Compound	Symmetry	Functional	Harmonic average of the effective mass of holes over crystal directions [m_e]	Median photon energy of the optical transitions [eV]	expt.
trigonal selenium	P3121	mBJ	0.627	4.313	hole mass = 1.4 m_e (trigonal, density-of-states)